* Cs$_{5}$F$_{4}$Cl in C2/m, monoclinic: DD-r2SCANH computed band gap 8.9 eV
* BaRhSi2 in R-3m: M06-SX computed band gap 0.0 eV
* quaternary Heusler MnCoNiSn, +1% biaxial strain in the (001) plane, other dimensions held: HSE06 computed band gap 0.0 eV
* Zn$_{4}$InGaO$_{7}$ in P6$_{3}$/mmc, hexagonal, +2.4% biaxial strain in the (0001) plane: HSE06 computed band gap 2.7 eV; vs lab value: Zn4InGaO7 (amorphous): optical gap = 2.85 eV (298 K, nominal target composition, film Zn content differs, Tauc plot)
* MgVI$_{4}$ in P2/m, monoclinic: evGW@r2SCAN computed band gap 3.7 eV
* LiAg$_{3}$In$_{2}$Cl$_{6}$ in C2, monoclinic: HSE06 computed band gap 3.4 eV
* In$_{7}$SnPb in P312, trigonal: PBEsol computed band gap 0.0 eV
* H4PbNCl3 in R3: HSE06 computed band gap 3.5 eV